Computed values

Calculations on interstitial W in wurtzite GaN (P63mc) (charge +1, spin 1/2, about Cs symmetry, nucleus: Ga with 4 N at 1.89 to 1.98 Å and 1 W at 2.71 Å, 2.71 Å from the atom with the most spin) with r2SCAN on HSE06 geometries (remark: the isotropic part lacks core polarization; in a test radical the isotropic part was over 25% off the all-electron value) yield an isotropic hf interaction constant a of ⁶⁹Ga of -18.4 MHz and an axial hyperfine coupling constant b of ⁶⁹Ga (with A∥ = a + 2b) of 2.45 MHz.